Computed values

Q: What does r2SCAN+rVV10 give for O3 adsorbed on bare tetragonal SrTiO3(001) with SrO termination (coverage 0.83 per nm², intact) (remark: the real surface's reconstruction is left out; at best metastable, as a reacted form is lower in r2SCAN+rVV10)?
A: The minimum O-Sr distance between adsorbate O and surface Sr is 2.67 Å and the largest O-O bond length change, adsorbed minus free molecule is 0.086 Å.